When the F-decorated V_O near the interface between the (001) face of monoclinic HfO2 and amorphous SiO2 (within monoclinic HfO2, 5.9 Å away from interface no. 1) is calculated with hybrid DFT (HSE06) (remark: one site in one model; this method missed its lab check), the transition level above valence band of monoclinic HfO2 (+1/0) is 5.45 eV and the transition level above valence band of monoclinic HfO2 (0/-1) is 5.56 eV.